Computed values

Formula & Symmetry & System & Method & Remark & Result \\
\hline
HfO₂ in the antipolar Pbca structure, dual-substituted on the cation sublattice with 12.5% La and 12.5% Ta & - & zero external stress, random alloy modelled by one Hf₂₄La₄Ta₄O₆₄ SQS & r2SCAN+rVV10 & not checked against measurements & calculated energy band gap (counting any defect levels) 3.66 eV \\
Ta & No. 229 & under uniaxial tension along [211], all other stress components relaxed & r2SCAN & - & minimum eigenvalue of the acoustic tensor at 15% tensile strain 9.6 GPa \\
vacancy-compensated Sr-doped Pca2₁ ZrO₂, Sr on 3.12% of cation sites and vacancies on 1.56% of O sites & - & (111)-oriented film at -2% biaxial strain, single Zr₃₁SrO₆₃ special quasirandom structure & r2SCAN & not checked against measurements & unit-cell edge length a 5.251 Å; unit-cell edge b 5.042 Å; unit-cell parameter c 5.089 Å \\
amorphous InGaZnO₄ surface bearing 6.9 OH groups per nm² & - & reaction [C4H9S]* + Ru(EtCp)2 → EtCp* + [C4H9S]Ru(EtCp) (Ru(EtCp)2 = bis(ethylcyclopentadienyl)ruthenium) at a full inhibitor layer of butanethiol (bound by BuSH + OH* → C4H9S* + H2O; 5.2 per nm²), less one molecule per cell,, 1.16 nm² surface unit cell, gas-phase pressure of 10 Pa & transition-state theory on optB88-vdW//r2SCAN+rVV10 & not checked against measurements; a lower path may exist; from a constrained structure, not a true saddle; one patch of a glass that a learned potential made; the slab has a lower form; with estimated vibrations & log10 of the forward rate constant from the adsorbed state (s⁻¹) at 250 °C -29.4 \\
M-phase (P21/c) ZrO₂ (011) film with 8 layers of metal ions and vacuum on both sides & - & adsorbate density 3 H₂O/38 Å² on each face & one-shot HSE06 on r2SCAN+rVV10 orbitals and geometries & the same calculation in r2SCAN+rVV10 missed its lab check & specific surface energy (mean of both faces, relative to the crystal and free H2O at 0 K) -0.14 J m⁻²; integral adsorption energy per H₂O, starting from the uncovered film (negative for exothermic uptake) -1.281 eV \\
wurtzite AlN alloyed with Sc at 25% of the cation sites & - & (0001)-oriented film at +2% biaxial strain, single Al₃₆Sc₁₂N₄₈ special quasirandom structure & LDA & not checked against measurements & basal-plane static dielectric constant at fixed strain 9.68; static dielectric constant parallel to c at constant strain, ε∥^S 14.35 \\
SrHfO₃ perovskite (1 Mg_Hf + 1 O vacancy per 8 f.u.) & - & lowest-energy config. found, stress = 0, SG P1, pseudocubic a ≤ b ≤ c & r2SCAN+rVV10 & not checked against measurements; includes local shifts around the defects & average polar displacement of Hf along a 0.036 Å; average polar displacement of Hf along b 0.013 Å; mean polar displacement Δ_Hf along c 0.006 Å; P_ion (formal charges) 4.3 μC cm⁻² \\
strontium indium nitride (Sr₄In₂N) & No. 141 & r2SCAN-relaxed structure & PBEsol & - & average Fermi velocity 3.31 ×10⁵ m/s \\
the gas-phase dissociative ionization e⁻ + RuH(CO)3 → RuH(CO)2⁺ + CO + 2 e⁻ & - & - & B2GP-PLYP-D3(BJ)//ωB97X-D3(BJ) & not checked against measurements & thermochemical threshold Eth(0 K) 9.11 eV \\
clean (110) surface of molybdenum & - & surface Mo atom (bonded to 10 Mo, and to N of the adsorbate; 0.2 Å above the adsorbate-free surface's top heavy atom; one of 2 alike) beside intact adsorbed Hf(NMe2)4, 0.89 nm⁻² coverage & r2SCAN on r2SCAN+rVV10 geometries & - & Bader effective charge of molybdenum in the ground state 0.14 e; q_Bader(Mo) with the core hole (hole charge included) -0.32 e \\
the aqueous cleavage of the In-O bond of InF2(H2O)-OIn(OH)2(H2O) (a cluster model of In2O3) by HF & - & 3 further explicit waters, etchant at 1 mol/L, a path on which the metal first binds the new group & r2SCAN-D4/SMD//B3LYP-D4 & this method missed its lab check; the change with temperature is unreliable; the metal has fewer neighbors than in many solids, so may react far more easily than its film; the metal may hold too few waters; ωB97M-V's barriers on metals are below measured ones; forms with a further bridge, which can be much lower, were left out & per-bond log10 TST rate (rate in s⁻¹) for 1 M etchant at T = 80 °C 5.9 \\
O-assisted conversion of the EtCp ligand on Ni(111) (EtCp* + O* → cyclo[C(CHCH₃)CHCHCHCH]* + OH*) & - & - & RPBE//rev-vdW-DF2 & not checked against measurements & reaction energy for separately adsorbed reactants and products 0.22 eV \\
AlN(101̄0) surface with one terminal Al-F bond per top-layer Al and one terminal N-H bond per top-layer N & - & etch step *Al + *NH + HCl(g) + H2O(g) → *Al-Cl + *NH-H + H2O(g) (HCl splitting its H-Cl bond over Al and NH, with H2O as the proton's relay), 0.93 nm² slab model & rev-vdW-DF2//r2SCAN+rVV10 & not checked against measurements; a better way to the gas may need less & desorption energy of the gas-phase product 0.59 eV \\
a-Si₃N₄ surface bearing 4.3 NH₂ groups and 4.3 NH groups per nm² & - & reaction [C6H4N3]* + HfCl4 → Cl* + [C6H4N3]HfCl3 at a full inhibitor layer of benzotriazole (bound by benzotriazole + NH2* → C6H4N3* + NH3; 3.4 per nm²), less one molecule per cell,, 1.16 nm² surface unit cell, gas-phase pressure of 10 Pa & transition-state theory on HSE06-D3(BJ)//r2SCAN+rVV10 & not checked against measurements; an unconfirmed saddle; its edge-sharing tetrahedra may be unusually reactive; one patch of a glass that a learned potential made; the slab has a lower form; with estimated vibrations & activation energy of the reaction from the adsorbed state, from the local Arrhenius slope at 250 °C 0.78 eV; log10 of the forward rate constant from the adsorbed state (s⁻¹) at 250 °C 5.6; log10(k_−1/s⁻¹) for the reverse step at 250 °C 9.2; log10 of the reaction probability at 250 °C -0.8 \\
a regular Si-N bond near the interface of nitrided SiO2 on Si(001) & - & 1.5 Å into the amorphous SiO2 from interface 1, total charge 0, reaction: Si-N + H2O → Si-OH + H-N & r2SCAN+rVV10 & one path at one site in one model; not checked against measurements & energy barrier from the initial state to the transition state 1.16 eV; reverse energy barrier 0.95 eV; total-energy change from initial to final state 0.21 eV \\
second transition state in the aqueous cleavage of the Si-N bond of Si(OH)3-NH2 (a cluster model of silicon nitride) by water & - & 4 further explicit waters, in pure water, associative path; at this point: 2 H transfers & ωB97M-V/SMD//B3LYP-D4 & - & Wiberg index of the scissile Si–N bond to the leaving group 0.43; IAO partial charge of the central Si 1.86 e; partial charge on the leaving nitrogen from intrinsic atomic orbital analysis -0.76 e \\
zinc-blende SiGe & No. 216 & Pt replacing Si (Pt_Si), ordered alloy, lowest-energy configuration for each charge state & HSE06 & the same atoms are lower as another defect; the spin is unsure; not checked against measurements & (0/−1) acceptor level above the valence band 0.77 eV; pressure coefficient of ε(0/-1) − EV 4 meV/GPa; linear pressure coefficient of E_CBM − ε(0/-1) -21 meV/GPa \\
F-terminated wurtzite ZnO(101̄0) with 11.9 F/nm² & - & reaction Zn* + 2 F* + 2 SiH4(g) → Zn vacancy + ZnH2(g) + 2 SiH3F(g) at a top Zn atom (originally bonded to 4 F and 1 O), A = 1.34 nm² per surface cell & RPBE//r2SCAN+rVV10 & r2SCAN+rVV10 missed its lab check on which materials etch; the surface is metastable, as it has a lower form & energy change of the overall reaction per etched atom 0.33 eV \\
amorphous In-Ga-O with In:Ga = 3:1 & - & O atom (bonded to 3 In and 1 Ga; 2.88 Å from the defect) at interstitial H (charge +1; as a hydroxyl; nearest metals In at 2.4 Å, Ga at 2.7 Å, In at 2.7 Å, In at 2.8 Å and In at 2.9 Å) & LAK on r2SCAN geometries & such values missed their lab check; a learned potential made the glass & ¹⁷O C_Q 1.52 MHz \\
gaseous RhCp(C2H4)(CO)⁺ & - & doublet, cation of: carbonyl(cyclopentadienyl)(ethylene)rhodium & ωB97X-D3(BJ) & - & Hirshfeld spin population on the ethylene ligand 0.08; Hirshfeld spin on the bound CO 0.06 \\
TiSi2 & Fddd & H trapped at a vacancy of Si, H next to 1 Si and 2 Ti, including the vacancy's formation, H taken from H2 gas, removed Si referred to the pure element & PBEsol on rescaled r2SCAN geometries & not checked against measurements & solution energy without ZPE correction 2.51 eV; E_sol incl. r2SCAN ZPE 2.55 eV \\
alpha-quartz SiO₂ & - & interstitial Si (Siᵢ), most stable geometry for each charge state & r2SCAN & a doubtful state; the supercell may bias an open shell's anisotropy; depends on the cell's size; not checked against measurements & lowest diagonal component of the elastic dipole tensor in its principal axes, for charge state +1 and a Fermi level at the valence band edge (positive if it swells the crystal) -1.2 eV; intermediate principal value of the elastic dipole tensor (positive = expansive) for charge state +1, Fermi level at the VBM 11.2 eV; highest elastic dipole principal value for the defect with charge +1, Fermi level at the top of the valence band (expansion positive) 19.4 eV \\
SiCl₄ adsorbed on Ni-terminated δ-Ni₂Si(100) (axes b < a < c) & - & - & detailed balance with unit sticking on rev-vdW-DF2 & this method missed its lab check on binding energies & desorption rate constant at 200 °C, log10(k/s⁻¹) 6.8; desorption rate constant at 300 °C, log10(k/s⁻¹) 8.4; desorption rate constant at 400 °C, log10(k/s⁻¹) 9.4 \\
vacancy-compensated Zn-doped Pca2₁ ZrO₂, Zn on 3.12% of cation sites and vacancies on 1.56% of O sites & - & (001)-oriented film at 0% biaxial strain, single Zr₃₁ZnO₆₃ special quasirandom structure & r2SCAN & not checked against measurements & one third of the trace of the static dielectric tensor at fixed strain 25.8; static dielectric constant perpendicular to the film plane at constant strain 28.5; mean electronic dielectric constant 4.98; εaa(0) at fixed strain, a being the long axis 21.5; ε22^S (static) 27.4; static dielectric constant along the polar c axis at fixed strain 28.5 \\